With LDA, we obtain for NbW3Rh4Ni8 (No. 139) (remark: doubtful: it includes the strain energy of another functional's geometry) an energy of mixing from WRhNi2 and NbRhNi2 in the P4/mmm structure of 2.317 meV/atom.